First-principles data

With r²SCAN, we obtain for iridium at the calcium position in rock-salt CaO (site fraction 1/16) a total magnetic moment per cell of 1 μ_B.
With PBEsol+SOC, we obtain for tantalum at the germanium position in orthorhombic MgGeN2 (Pna21, no. 33) (site fraction 1/8) a total magnetic moment per cell of 0.907 μ_B, a maximum spin magnetic moment on a single atom of 0.446 μ_B and a largest magnitude of the atomic orbital moment μL of 0.073 μ_B.
With PBEsol, we obtain for bismuth at the tellurium position (site 2 of 2) in BaSrAg2Te2F2 (P4mm, no. 99) (site fraction 1/8) (remark: doubtful) a total magnetic moment per cell of 0.332 μ_B and a maximum spin magnetic moment on a single atom of 0.070 μ_B.
With PBEsol, we obtain for lead at the copper position in potassium copper nickel fluoride K2CuNiF6 (I4/mmm, no. 139) (site fraction 1/4) (remark: doubtful) a total magnetic moment per cell of 5 μ_B and a maximum spin magnetic moment on a single atom of 1.473 μ_B.